* PbZn3Te2Se2 (Cmm2): PBEsol CBM effective mass 0.24 m₀
* MgSiPAs (I212121): r²SCAN+D4+SOC CBM effective mass 0.34 m₀
* rhombohedral Na2Li2CaP2 (R-3m): r²SCAN+D3(BJ)-ATM CBM effective mass 0.46 m₀
* Al5As3P2 (R3m): r2SCAN CBM effective mass 0.32 m₀
* tetragonal MgZn4Te5 (I-4m2): r2SCAN CBM effective mass 0.13 m₀
* rhombohedral RbLi2AsBr6 (R-3): r2SCAN CBM effective mass 1.00 m₀
* rhombohedral KHSe (R3m): HSE03 CBM effective mass 0.34 m₀
* orthorhombic Na2Cu2SSe (Amm2): r2SCAN CBM effective mass 0.31 m₀
* Li2GaRhO4 (P2/m): r2SCAN CBM effective mass 1.06 m₀
* monoclinic Rb4AuBr2Cl (P2/m): LDA (remark: doubtful) CBM effective mass 0.55 m₀
* Cs3K3BrCl2I3 (Cm): PBEsol CBM effective mass 0.36 m₀
* Rb2Pt3Te4 (Fmmm): PBEsol CBM effective mass 0.45 m₀
* orthorhombic Rb2NbSeBr3F2 (Fmm2): HSE06 CBM effective mass 1.88 m₀
* Pd2SiGeS6 (Cm): r²SCAN+rVV10 CBM effective mass 0.51 m₀
* orthorhombic BaSr2O3 (Immm): r²SCAN+rVV10 (remark: doubtful) CBM effective mass 0.51 m₀
* rhombohedral CuSiAsS (R3m): HLE17 CBM effective mass 0.13 m₀